DFT results

Calculations on Hf8Ta [I4/mmm] with MACE-MPA-0 (machine-learned potential) yield a c44 of 44.53 GPa, a Hill-averaged Poisson ratio of 0.412, a longitudinal wave speed cL in a polycrystal of 3.321 km s⁻¹, an isotropic aggregate VS of 1.287 km s⁻¹ and a Debye characteristic temperature from elastic data of 155.6 K.
With PBEsol, we obtain for cubic ZrCo5 [F-43m] a c44 of 90.49 GPa, a maximum local spin moment of 1.669 Bohr magnetons, a Hill-averaged Poisson ratio of 0.325, a longitudinal wave speed cL in a polycrystal of 6.013 km s⁻¹, an isotropic aggregate VS of 3.061 km s⁻¹ and a Debye characteristic temperature from elastic data of 444.6 K.
With PET-OMAD-S (machine-learned potential), we obtain for InNbPt2 [P4/mmm] a c44 of 57.86 GPa, a Hill-averaged Poisson ratio of 0.367, a longitudinal wave speed cL in a polycrystal of 4.003 km s⁻¹, an isotropic aggregate VS of 1.837 km s⁻¹ and a Debye characteristic temperature from elastic data of 241.2 K.
With PET-OMat-S (machine-learned potential), we obtain for rhombohedral Fe7V6 [R-3m] a c44 of 75.31 GPa, a Hill-averaged Poisson ratio of 0.285, a longitudinal wave speed cL in a polycrystal of 6.188 km s⁻¹, an isotropic aggregate VS of 3.394 km s⁻¹ and a Debye characteristic temperature from elastic data of 492.3 K.
Calculations on rhombohedral Mg5PbSSe5 [R3] with PET-MAD-S 1.6 (machine-learned potential) yield a c44 of 14.94 GPa, a Hill-averaged Poisson ratio of 0.364, a longitudinal wave speed cL in a polycrystal of 3.955 km s⁻¹, an isotropic aggregate VS of 1.827 km s⁻¹ and a Debye characteristic temperature from elastic data of 203.3 K.
With SevenNet-0 (machine-learned potential), we obtain for tetragonal Sc5Rh4Cu [P4/mmm] a c44 of 23.25 GPa, a Hill-averaged Poisson ratio of 0.427, a longitudinal wave speed cL in a polycrystal of 4.942 km s⁻¹, an isotropic aggregate VS of 1.759 km s⁻¹ and a Debye characteristic temperature from elastic data of 231.1 K.
With LDA, we obtain for rock-salt YSe [Fm-3m] a c44 of 14.86 GPa, a Hill-averaged Poisson ratio of 0.322, a longitudinal wave speed cL in a polycrystal of 4.838 km s⁻¹, an isotropic aggregate VS of 2.478 km s⁻¹ and a Debye characteristic temperature from elastic data of 292.0 K.
With PET-OMat-S (machine-learned potential), we obtain for tetragonal TiPd5Si [P4/mmm] a c44 of 80.50 GPa, a Hill-averaged Poisson ratio of 0.315, a longitudinal wave speed cL in a polycrystal of 5.312 km s⁻¹, an isotropic aggregate VS of 2.760 km s⁻¹ and a Debye characteristic temperature from elastic data of 370.8 K.